Simulation summary

With HSE06, we obtain for a chromium dopant on a zinc site in wurtzite ZnO [#186] (overall spin moment 2 μB when the defect charge is +2, 3 μB when it is +1) a configuration-coordinate difference ΔQ between the q = +2 and q = +1 equilibrium geometries of 2.24 amu^½ Å and a largest single-atom relaxation between charge states +2 and +1 of 0.19 Å.
Calculations on the first transition state in aqueous cleavage of the Si-C bond of Si(OH)2F-CH3 (cluster model of a low-k organosilicate) by H3PO4 (3 further explicit waters, etchant at 1 mol/L, associative path; at this point: Si-O forms) with B3LYP-D4/C-PCM yield a length of the Si–C bond to the leaving group of 1.844 Å, an unsigned wavenumber of the imaginary mode of 135 cm-1, a Si-O distance (forming bond) of 2.319 Å and an entering group–reaction centre–leaving group angle of 82 deg.